Computed values

[transition-state theory on HSE06-D3(BJ)//r²SCAN+rVV10] (OH + H)/Si(100)-(2×1) at one pair per dimer with all OH along the same edge of the row, reaction O-H* + InMe3 → O-InMe2* + CH4 (first ligand exchange), 1.18 nm² supercell (remark: r2SCAN+rVV10 missed its lab check on barriers): log10(r/s⁻¹) per free site from the gas at 1 Torr and 100 °C = 4.3, log10(r/s⁻¹) per free site from the gas at 1 Torr and 200 °C = 3.5, log10(r/s⁻¹) per free site from the gas at 1 Torr and 300 °C = 3.1, log10(r/s⁻¹) per free site from the gas at 1 Torr and 400 °C = 2.8, log10 of the rate constant (s⁻¹) for reaction from the adsorbed state at 100 °C = 6.2, log10 of the rate constant (s⁻¹) for reaction from the adsorbed state at 200 °C = 7.9
[transition-state theory on r²SCAN+rVV10] a-SiO2, surface OH number density = 4.1 per nm², etch step (*O)3Si(OH) + HF(g) → (*O)2SiF(OH) + *OH (HF breaking the Si-O back bond, with a neighbouring group of the surface as the proton's relay), initial Si site coordination: 4 O at 1.59/1.61/1.64/1.65 Å, A_cell = 1.45 nm² (remark: this method missed its lab check on barriers; one patch of a glass that a learned potential made; one site of one small amorphous model; the surface is metastable, as it has a lower form): log10(rate/s⁻¹) per free site, from the gas at 1 Torr and 250 °C = -0.3, log10(rate/s⁻¹) per free site, from the gas at 1 Torr and 600 °C = 0.7, log10 of the rate constant (s⁻¹) from the adsorbed state at 25 °C = -4.8, log10 of the rate constant (s⁻¹) from the adsorbed state at 250 °C = 2.3, log10 of the rate constant (s⁻¹) from the adsorbed state at 600 °C = 6.0